compound  space group  method  result
ScHfPt2  Cmcm, #63  r²SCAN  reflectivity for light of wavelength 450 nm 40 %; reflectivity for light of wavelength 550 nm 50 %; reflectivity for light of wavelength 633 nm 59 %; reflectivity for light of wavelength 650 nm 62 %
CaAg2ZnGa  Imm2, #44  r²SCAN  Bader volume averaged over Ca sites 14.9 Å³; Bader volume averaged over Ag sites 23.7 Å³; Bader volume averaged over Zn sites 19.1 Å³; Bader volume averaged over Ga sites 20.5 Å³